Simulation summary

At the DFT-r2SCAN level, a dangling bond of C3≡Si• type near the SiO2/4H-SiC(11-20) interface (0.8 Å into the 4H-SiC from interface 2, total charge +1, reaction: Si-H + H in a bond of the channel → bare Si + H2) (remark: one path at one site in one model; an end point may not be fully relaxed; a higher saddle may be missing; more than one step, with one saddle converged; the path dips below its start; only H's modes are counted; the same calculation in HSE06 missed its lab check) shows a vibrational zero-point term in the forward activation barrier for ¹H of -0.087 eV, a zero-point energy of the transition state minus that of the reactant state, with deuterium of -0.062 eV, a ZPE(transition state) − ZPE(final state) for hydrogen of -0.011 eV, a zero-point shift of the backward barrier, ²H of -0.007 eV, a zero-point energy correction to the reaction energy, with hydrogen of -0.077 eV and a reaction ZPE change, products minus reactants, with D of -0.054 eV. According to DFT-r2SCAN, a Si dangling bond (backed by three Si, a centre of the Pb family) near the interface of SiO2 on Si(110) (0.7 Å into the Si from interface 2, total charge 0, reaction: Si• + HF → Si-F + H) (remark: one path at one site in one model; the released atom ends up bonded, not free; an end point may not be fully relaxed; more than one step, with one saddle converged; the path dips below its start; only H's modes are counted; not checked against measurements) has a vibrational zero-point term in the forward activation barrier for ¹H of -0.210 eV, a zero-point energy of the transition state minus that of the reactant state, with deuterium of -0.149 eV, a ZPE(transition state) − ZPE(final state) for hydrogen of -0.107 eV, a zero-point shift of the backward barrier, ²H of -0.076 eV, a zero-point energy correction to the reaction energy, with hydrogen of -0.103 eV and a reaction ZPE change, products minus reactants, with D of -0.073 eV.